PBEsol predicts that La2CrFeO6 [R-3, No. 148] (remark: doubtful) has a density of states within about 0.2 eV of the Fermi level of 1.181 states/eV per atom. PBE+D3(BJ) gives In2Ga2N3As [P3m1, No. 156] (at a pressure of 1 GPa) (remark: doubtful: the k-mesh, or the interpolation on it, may be too coarse) a density of states within about 0.2 eV of the Fermi level of 0.213 states/eV per atom. rev-vdW-DF2 gives Ru (+2.25% equibiaxial strain in (0001), other strain components zero) a density of states within about 0.2 eV of the Fermi level of 0.844 states/eV per atom, a mean Fermi velocity of 6.473 10⁵ m/s, an energy relative to the unstrained cell of 30.83 meV/atom and a mean in-plane stress, positive in tension of 15.00 GPa. PBE predicts that Ti4VCN4 [R3m, No. 160] (under biaxial strain of +0.75% in the (0001) plane) has a density of states within about 0.2 eV of the Fermi level of 0.478 states/eV per atom, an energy relative to the unstrained cell of 1.777 meV/atom and a mean in-plane stress, positive in tension of 4.082 GPa. PBE+SOC gives NbWGe2Si2 [Cm, No. 8] (under biaxial strain of +2% in the (001) plane) a density of states within about 0.2 eV of the Fermi level of 0.269 states/eV per atom. LDA predicts that WAl2 [P6222] (on the lattice of WSi2) has a density of states within about 0.2 eV of the Fermi level of 0.596 states/eV per atom. PBE predicts that ScCuFe2S4 [P4/mmm, No. 123] (at the lattice parameters of ScCuMn2S4) has a density of states within about 0.2 eV of the Fermi level of 0.609 states/eV per atom, a spin polarisation near the Fermi level of 9.66 % and a largest spin moment on one atom of 2.021 μB. PBEsol predicts that Hf3NiSi4 [Pm] (on the lattice of Ti3NiSi4) has a density of states within about 0.2 eV of the Fermi level of 0.402 states/eV per atom.